First-principles data

Cd2ZnS3 (P-3m1, No. 164)
functional: BEEF-vdW
calculated lowest direct band-gap energy E_dir: 0.704 eV

Al4NP2Sb (P-4m2, No. 115), +0.8% biaxial strain in the (110) plane
functional: PBEsol
remark: doubtful: the gap is so narrow that the bands may be crossed or inverted
calculated lowest direct band-gap energy E_dir: 0.073 eV